With r2SCAN+U, we obtain for Zn3CoO4 (Pmn21, #31) an oxygen evolution overpotential η of 0.64 V, a ΔG_O* − ΔG_OH* of 1.87 eV, a ΔG_OH* of 0.41 eV and a distance of the descriptor ΔG(*O) − ΔG(*OH) from 1.6 eV of 0.27 eV.